Computed values

Q: What does HSE06 (partly with r2SCAN force constants) + T-matrix and Boltzmann transport give for Ga on Ge's site in rutile GeO2 [P42/mnm] (charge -1, no free-carrier scattering, 1e20 defects/cm³) (remark: the same calculation in r2SCAN missed its lab check on dopants that give free carriers; the defect's scattering is probably a little low)?
A: The κL (⊥ c, 300 K) is 41.7 W/(m K) and the lattice thermal conductivity along the c axis at 300 K is 67.7 W/(m K).

Q: What does PBEsol ΔSCF on HSE06 geometries give for an N atom (bonded to 4 Ga at 1.94 to 1.95 Å; 5.9 Å into the GaN from the interface at the N face (000-1) of GaN) in a stack of polar-oriented GaN with SiO₂ overlayers (remark: atoms' shifts narrowly missed their lab check; one small model of the interface)?
A: The N 1s XPS peak shift toward higher binding energy from the average position inside the GaN is -0.02 eV, the initial-state N 1s CLS (vs. GaN interior average) is -0.02 eV and the electronic relaxation contribution to the N 1s BE shift from the average over interior nitrogen atoms of the GaN is 0.00 eV.

Q: What does optB88-vdW//rev-vdW-DF2 give for Ru(CH₂)* → Ru* + CH₂* on the Ru(0001) surface (remark: the same calculation in rev-vdW-DF2 missed its lab check)?
A: The forward activation barrier from the adsorbed reactant is 0.25 eV.

Task: estimate the HSE06 result for the Al vacancy (V_Al) in α-aluminium oxide [R3̄c] (charge +1, spin 1, about C1 symmetry, nucleus: Al with 6 O at 1.84 to 1.96 Å, 1.91 Å from the atom with the most spin) (remark: the state is in doubt).
Answer: aluminum-27 nuclear quadrupole coupling eQV_zz/h 6.55 MHz, asymmetry of the EFG tensor 0.31, ∫(ρ↑ − ρ↓) dV over the atom's Voronoi cell -0.005 electrons, PAW-sphere s spin population of the atom -0.002 electrons, p-orbital spin population in the atom's PAW sphere -0.003 electrons and d-orbital spin population in the atom's PAW sphere -0.001 electrons

Q: What does HSE06 on r2SCAN+rVV10 geometries give for a vacuum-separated Hf₀.₅Zr₀.₅O₂ (010) slab containing 8 cation planes and constructed from the non-centrosymmetric orthorhombic structure (space group Pca2_1) (polar axis c, Hf and Zr in alternate planes, in-plane lattice relaxed, with areas as cut, bare) (remark: this method missed its lab check; the k-mesh can miss a band edge)?
A: The depth of the bulk valence band maximum below the average of the two surface vacuum levels is 8.49 eV.

Q: What does HSE06 ΔSCF on r2SCAN geometries give for a Ga atom (with a share of the trapped electrons; neighbours O at 1.86, 1.91 and 1.91 Å; nearest metal Ga at 2.57 Å; 1.65 Å from the defect) at an O vacancy (charge 0; the missing O was bonded to 2 Ga and 1 Zn; nearest metals Ga at 1.4 Å, Ga at 1.7 Å, Zn at 2.0 Å, Zn at 3.0 Å and In at 3.2 Å) in In-Ga-Zn oxide (amorphous, 2:1:2 metal atomic ratio) (remark: not checked against measurements; a learned potential made the glass)?
A: The gallium 2p core-level binding energy minus its mean value in the film without defects is -0.38 eV.

Task: estimate the rev-vdW-DF2//r2SCAN+rVV10 result for the reaction thiophene → C4H4S* (with its ring open) on clean (111) facet of Cu (0.88 nm² supercell) (remark: r2SCAN+rVV10 missed its lab check on barriers).
Answer: reaction barrier from the adsorbed state 0.80 eV and ΔETS (vs. separated reactants) 0.22 eV

Task: estimate the scalar-relativistic CCSD(T) result for an isolated pair of neutral N and Te atoms (lowest electronic state found, relative to the separate atoms) (remark: not checked against measurements).
Answer: pair potential V(r) at r = 0.45 Å 1036.2 eV, pair potential V(r) at r = 0.5 Å 769.6 eV, pair potential V(r) at r = 0.6 Å 437.4 eV, pair potential V(r) at r = 0.7 Å 261.0 eV, pair potential V(r) at r = 0.8 Å 163.2 eV and pair potential V(r) at r = 0.9 Å 105.0 eV

Q: What does r2SCAN ΔSCF on r2SCAN+rVV10 geometries give for a C atom (in C9H24HfN3; bonded to 3 H and C; one of 3 alike) of the adsorbed product of the step O-H* + Hf(NEtMe)4 → O-Hf(NEtMe)3* + HNEtMe on Ge(100)-(2×1), with one OH and one H on each dimer, and every OH on the same side of the row (coverage 0.78 per nm²) (remark: not checked against measurements; the product may have lower forms)?
A: The C 1s XPS chemical shift with respect to C bonded to 3 H and one C in gaseous tetrakis(ethylmethylamido)hafnium is -0.46 eV, the initial-state part of the C 1s shift (relative to C bonded to 3 H and C in gaseous Hf(NEtMe)4) is 0.40 eV and the final-state (screening) part of the C 1s shift (relative to C bonded to 3 H and C in gaseous Hf(NEtMe)4) is -0.86 eV.

Q: What does transition-state theory on r2SCAN+rVV10 give for WF6 adsorbed on a full inhibitor layer of bis(dimethylamino)dimethylsilane (bound by SiMe2(NMe2)2 → SiC4H12N* + C2H6N*; 1.1 per nm²), less one molecule per cell, on clean TiN (100) facet (1.78 nm² supercell) (remark: not checked against measurements; its electronic state is in doubt; with estimated vibrations)?
A: The Arrhenius activation energy Ea,des for desorption of the intact molecule, T = 400 °C is 3.92 eV, the log10 of the desorption prefactor of the molecularly adsorbed species in s⁻¹ at 400 °C is 17.9, the decadic logarithm of the molecular desorption rate constant in s⁻¹ at 250 °C is -19.9, the decadic logarithm of the molecular desorption rate constant in s⁻¹ at 400 °C is -11.5 and the decadic logarithm of the molecular desorption rate constant in s⁻¹ at 550 °C is -6.2.

Q: What does PBE0-D3(BJ)//ωB97X-D3(BJ) give for the gas-phase dissociative ionization e⁻ + AlH(NEt2) → AlH⁺ + NEt2 + 2 e⁻ (remark: not checked against measurements)?
A: The 0 K thermochemical threshold energy is 10.60 eV.

Q: What does TASK on r2SCAN geometries give for tantalum-doped R3m InGaZnO₄ with a dopant concentration of 1.4×10²¹ cm⁻³ (11.1% of the gallium sites) (ordered uncharged dopants in a crystal with separate gallium and zinc layers, r2SCAN-optimized lattice of the undoped material, spin-orbit effects ignored) (remark: the same calculation in HSE06 missed its lab check)?
A: The theoretical energy gap change of the dopant-free host with an equal number of excess electrons in a homogeneous neutralizing background is -0.064 eV, the shift of the absorption edge to higher energy in the dopant-free host with the same number of extra electrons in jellium is 1.755 eV, the electron optical effective mass (undoped host, same electron concentration, jellium background) is 0.624 m_e and the bare plasma frequency ωp of the dopant-free host with equally many electrons in jellium is 2.45 eV.

Task: estimate the optB88-vdW//rev-vdW-DF2 result for the decomposition SiF₃I* → SiF₃* + I* over Ni-terminated δ-Ni₂Si(100), indexed with b < a < c (remark: not checked against measurements).
Answer: energy of reaction with all species adsorbed separately -1.48 eV

Q: What does r2SCAN+rVV10 give for the etch step (*N)SiF3 + HF(g) + NH3(g) → *NH + NH3(g) + SiF4(g) (HF breaking the last Si-N back bond, with NH3 as the proton's relay; once the site has reacted with 2 HF) on β-Si3N4(0001) with 6.0 OH and 6.0 NH per nm² (1.50 nm² cell) (remark: this method missed its lab check on barriers; a lower adsorbed state, with the proton already passed, may exist; a proton is already shared or passed in the adsorbed state; the surface is metastable, as it has a lower form)?
A: The activation energy Ea with respect to the adsorbed reactant state is 1.18 eV.

Q: What does LAK on r2SCAN geometries give for an H atom (of a hydroxyl; nearest O at 0.968 and 2.69 Å; its O has Zn at 1.97 Å (which has 4 O), Ga at 2.21 Å (5 O), In at 2.25 Å (6 O)) at interstitial H (charge +1; as a hydroxyl; nearest metals Zn at 2.5 Å, Ga at 2.7 Å, In at 2.8 Å, Zn at 2.9 Å and Zn at 3.0 Å) in a-InGaZnO₄ (low density, 5.53 g/cc) (remark: such values missed their lab check, which had only other elements; a learned potential made the glass)?
A: The ²H quadrupole coupling C_Q (eQV_zz/h) is 0.298 MHz and the asymmetry ηQ of the quadrupole coupling tensor is 0.01.

Task: estimate the r2SCAN result for interstitial O (Oᵢ) in niobium trialuminide [I4/mmm] (lowest-energy site, O coordinated by 5 Al and 1 Nb).
Answer: O vibrational energy ħω (lowest of three modes, frozen host lattice) 33 meV, O vibrational energy ħω (middle of three modes, frozen host lattice) 33 meV and ħω_max of the three O modes (fixed host) 56 meV

Q: What does rev-vdW-DF2 give for CH3CH2CH2 adsorbed on Co/Si-terminated CoSi2(110) (remark: this method missed its lab check)?
A: The formation energy with CH₄(g) and H₂(g) as reference states is 1.29 eV.

Task: estimate the RPBE//r2SCAN+rVV10 result for the reaction Al* + 3 F* + 2 Ga(NMe2)3(g) → Al vacancy + AlF(NMe2)2(g) + 2 GaF(NMe2)2(g) at a top Al atom (originally bonded to 5 F) on non-crystalline AlF₃ (1.39 nm² surface cell) (remark: r2SCAN+rVV10 missed its lab check on which materials etch; one site of one small amorphous model).
Answer: overall reaction energy per atom removed 2.71 eV

Task: estimate the r2SCAN+rVV10 result for an F atom (bonded to W, and to Hf of the surface; one of 2 alike) of intact adsorbed WF6 on pristine monoclinic HfO₂(1̄11) (coverage = 0.76/nm2) (remark: at best metastable, as a reacted form is lower).
Answer: F–W bond length 2.14 angstrom, adsorbate–substrate bond distance d(F–Hf) 2.12 angstrom and Δz above the uppermost heavy atom of the adsorbate-free surface 0.6 angstrom

Task: estimate the ωB97M(2)//PBE0-D3(BJ) result for the gas-phase reaction Ir(Me-amd)(cod) + NH3 → Ir(NH2)(cod) + HMe-amd (Me-amd: N,N'-dimethylacetamidinato, cod: 1,5-cyclooctadiene) (remark: not checked against measurements; a species has a lower, rearranged form).
Answer: ΔH_298K for the reaction 166.3 kJ mol⁻¹

Task: estimate the RPBE ΔSCF on r2SCAN+rVV10 geometries result for a Cl atom (bonded to 3 F) of gaseous chlorine trifluoride (ClF3) (isolated-molecule calculation).
Answer: Cl 2p3/2 CEBE (vs. vacuum, calibrated to one measured line) 212.49 eV and Cl 2p3/2 BE shift (reference: Cl attached to H in HCl vapor) 5.10 eV

Task: estimate the r2SCAN result for O bound to a monovacancy in molybdenum [Im3̄m] (O adjacent to 5 Mo).
Answer: shortest O-Mo interatomic distance 2.04 angstrom and O–vacancy distance (vacancy on the nearest ideal Mo site) 1.31 angstrom

Task: estimate the r2SCAN+rVV10 result for CN substituting for S in freestanding monolayer 2H-MoS₂.
Answer: equilibrium charge state at midgap 0.00 e

Task: estimate the r2SCAN + T-matrix and Boltzmann transport result for a H atom occupying an O lattice site (H_O) in monoclinic gallia (3-fold O site (bonded to 2 tetrahedral Ga), q = +1, without phonon–carrier scattering, defect density 1e20 cm⁻³) (remark: this method missed its lab check on dopants that give free carriers; the defect's scattering is probably a little low; the longest shear waves are probably too slow).
Answer: average phonon-defect scattering rate at 1 THz due to force-constant changes only 0.18 ns⁻¹